{"formula": "Fddd RuGa2(111) on Cmc21 K2S3(110)", "xc": "r2SCAN+rVV10 with HSE06 band edges", "valence band offset (RuGa₂ relative to K₂S₃) [eV]": 1.25, "conduction band offset (RuGa₂ relative to K₂S₃) [eV]": -0.529}
{"formula": "Fm3̄m KH(100)/Fm3̄m MgSe(100) heterointerface", "xc": "r2SCAN+rVV10 with HSE06 band edges", "valence band offset (KH relative to MgSe) [eV]": -1.82, "conduction band offset (KH relative to MgSe) [eV]": 0.146}
{"formula": "F4̄3m NbFeSb(110)/Fd3̄m Ge(100) heterointerface, fit 2", "xc": "r2SCAN+rVV10 with HSE06 band edges", "valence band offset (NbFeSb relative to Ge) [eV]": -0.706, "conduction band offset (NbFeSb relative to Ge) [eV]": -0.122}
{"formula": "Cm InGa₃N₄(010) [wurtzite (11-20)]/I4₁/amd TiO₂(112) heterointerface", "xc": "r2SCAN+rVV10 with HSE06 band edges", "valence band offset (InGa₃N₄ relative to TiO₂) [eV]": 1.42, "conduction band offset (InGa₃N₄ relative to TiO₂) [eV]": 0.0184}
{"formula": "Pnma SrY2O4(001) on Fd-3m Si(111)", "xc": "r2SCAN+rVV10 with HSE06 band edges", "valence band offset (SrY₂O₄ relative to Si) [eV]": -3.94, "conduction band offset (SrY₂O₄ relative to Si) [eV]": 0.250}
{"formula": "R3̄m CdCN₂(011̄2)/P3̄m1 Ge₂As₂Te₅(0001) heterointerface", "xc": "r2SCAN+rVV10 with HSE06 band edges", "valence band offset (CdCN₂ relative to Ge₂As₂Te₅) [eV]": -0.715, "conduction band offset (CdCN₂ relative to Ge₂As₂Te₅) [eV]": 2.43}
{"formula": "I4/mmm Ba₄Sb₂O(101)/Cmc2₁ Si₂N₂O(110) heterointerface", "xc": "r2SCAN+rVV10 with HSE06 band edges", "valence band offset (Ba₄Sb₂O relative to Si₂N₂O) [eV]": 2.82, "conduction band offset (Ba₄Sb₂O relative to Si₂N₂O) [eV]": -2.87}
{"formula": "Pnma InSbS3(001) on I4/mmm Ba4Sb2O(001)", "xc": "r2SCAN+rVV10 with HSE06 band edges", "valence band offset (InSbS₃ relative to Ba₄Sb₂O) [eV]": -1.87, "conduction band offset (InSbS₃ relative to Ba₄Sb₂O) [eV]": -0.675}
{"formula": "Fd3̄m Ge(100)/P4₂/nmc HfO₂(001) heterointerface", "xc": "r2SCAN+rVV10 with HSE06 band edges", "valence band offset (Ge relative to HfO₂) [eV]": 4.70, "conduction band offset (Ge relative to HfO₂) [eV]": -0.936, "observed": "the interface of Ge with HfO2: valence band offset 3 eV (Ge's edge is the higher, MOCVD film, internal photoemission), conduction band offset 2.2 eV (HfO2's edge is the higher, film, oxide grown by MBE, internal photoemission)"}
{"formula": "I4̄2m Cu₂HgGeS₄(001)/P2₁/c Bi₂O₃(101̄) heterointerface", "xc": "r2SCAN+rVV10 with HSE06 band edges", "valence band offset (Cu₂HgGeS₄ relative to Bi₂O₃) [eV]": 0.864, "conduction band offset (Cu₂HgGeS₄ relative to Bi₂O₃) [eV]": -1.11}
{"formula": "I4/mmm Ba₂SnO₄(001)/Pa3̄ MgSe₂(100) heterointerface", "xc": "r2SCAN+rVV10 with HSE06 band edges", "valence band offset (Ba₂SnO₄ relative to MgSe₂) [eV]": 0.367, "conduction band offset (Ba₂SnO₄ relative to MgSe₂) [eV]": 2.12}
{"formula": "Fdd2 Sr₃P₄(010)/Fd3̄m Si(110) heterointerface", "xc": "r2SCAN+rVV10 with HSE06 band edges", "valence band offset (Sr₃P₄ relative to Si) [eV]": -0.431, "conduction band offset (Sr₃P₄ relative to Si) [eV]": -0.0464}
{"formula": "P2₁/c Ca₃WO₆(101̄)/F4̄3m CdS(110) heterointerface", "xc": "r2SCAN+rVV10 with HSE06 band edges", "valence band offset (Ca₃WO₆ relative to CdS) [eV]": -1.36, "conduction band offset (Ca₃WO₆ relative to CdS) [eV]": 1.15}
{"formula": "Fdd2 Sr₃As₄(010)/F4̄3m AlAs(110) heterointerface", "xc": "r2SCAN+rVV10 with HSE06 band edges", "valence band offset (Sr₃As₄ relative to AlAs) [eV]": 0.586, "conduction band offset (Sr₃As₄ relative to AlAs) [eV]": -0.263}
{"formula": "P4̄m2 HgCdTe₂(100) [zincblende (110)]/P2/c MgWO₄(010) heterointerface, fit 2", "xc": "r2SCAN+rVV10 with HSE06 band edges", "valence band offset (HgCdTe₂ relative to MgWO₄) [eV]": 2.60, "conduction band offset (HgCdTe₂ relative to MgWO₄) [eV]": -1.78}
{"formula": "P3̄m1 Cs₂PtC₂(101̄0)/I4̄ Cu₂ZnSnS₄(100) heterointerface", "xc": "r2SCAN+rVV10 with HSE06 band edges", "valence band offset (Cs₂PtC₂ relative to Cu₂ZnSnS₄) [eV]": 1.84, "conduction band offset (Cs₂PtC₂ relative to Cu₂ZnSnS₄) [eV]": 2.02}
{"formula": "R3̄m RbPrSe₂(0001)/R3̄m RbLaS₂(0001) heterointerface, fit 2", "xc": "r2SCAN+rVV10 with HSE06 band edges", "remark": "4f levels left out", "valence band offset (RbPrSe₂ relative to RbLaS₂) [eV]": 0.726, "conduction band offset (RbPrSe₂ relative to RbLaS₂) [eV]": -0.187}
{"formula": "I4/mmm La₂O₂Te(102)/R3̄m NaLuS₂(101̄4) heterointerface", "xc": "r2SCAN+rVV10 with HSE06 band edges", "valence band offset (La₂O₂Te relative to NaLuS₂) [eV]": 1.15, "conduction band offset (La₂O₂Te relative to NaLuS₂) [eV]": 0.524}
{"formula": "Fm3̄m SrO(100)/P4̄m2 AlInP₂(112) [zincblende (110)] heterointerface, fit 2", "xc": "r2SCAN+rVV10 with HSE06 band edges", "valence band offset (SrO relative to AlInP₂) [eV]": -0.580, "conduction band offset (SrO relative to AlInP₂) [eV]": 2.01}
{"formula": "I4₁/amd ScVO₄(100)/P3₁21 Te(101̄0) heterointerface", "xc": "r2SCAN+rVV10 with HSE06 band edges", "valence band offset (ScVO₄ relative to Te) [eV]": -3.68, "conduction band offset (ScVO₄ relative to Te) [eV]": 0.0515}
{"formula": "Fm3̄m Mg₂Si(110)/R3m BaTiO₃(112̄0) heterointerface, fit 2", "xc": "r2SCAN+rVV10 with HSE06 band edges", "valence band offset (Mg₂Si relative to BaTiO₃) [eV]": 3.12, "conduction band offset (Mg₂Si relative to BaTiO₃) [eV]": -0.00777}
{"formula": "Fd3̄m Ge(111)/P4₂/nmc ZrO₂(100) heterointerface, fit 2", "xc": "r2SCAN+rVV10 with HSE06 band edges", "valence band offset (Ge relative to ZrO₂) [eV]": 4.00, "conduction band offset (Ge relative to ZrO₂) [eV]": -1.02, "observed": "the interface of Ge with ZrO2: valence band offset 3.36 eV (Ge's edge is the higher, PLD film, XPS), conduction band offset 1.76 eV (in size, XPS)"}
{"formula": "I4/mmm BaO2(001) on Fd-3m ZnAl2O4(100)", "xc": "r2SCAN+rVV10 with HSE06 band edges", "valence band offset (BaO₂ relative to ZnAl₂O₄) [eV]": 1.68, "conduction band offset (BaO₂ relative to ZnAl₂O₄) [eV]": -0.506}
{"formula": "P6₃/mmc BN(0001)/I4/mmm CaO₂(001) heterointerface", "xc": "r2SCAN+rVV10 with HSE06 band edges", "valence band offset (BN relative to CaO₂) [eV]": -0.0870, "conduction band offset (BN relative to CaO₂) [eV]": 0.320}